Computed values

crystal; space group; functional; magnetic moment [μ_B/atom]
Ti₃GeO₈; Amm2; r2SCANh; 0.00
1T-SiTe₂; P3̄m1; optB86b-vdW; 0.00
telluropalladinite (Pd₉Te₄); -; r2SCAN; 0.00
GaIr₂CaSi; I4mm; r2SCAN; 0.00
GaSb₃O₆; Cc; r2SCANh; 0.00
Ni₂GeSi; P2₁/m; r2SCAN; 0.00
V₂GaO₆; Cm; r2SCAN+U; 0.00
Sn₂Ti₃O₁₀; P1; r2SCAN; 0.00